Calculated properties

Rh4CuZn3 (I4/mmm); DFT-r2SCAN; shear modulus G: 74.5 GPa; E: 199 GPa; Poisson ratio: 0.33; D_calc: 10.6 g/cm³; inverse volume compressibility: 198 GPa; universal anisotropy index (5G_V/GR + KV/KR − 6): 1.7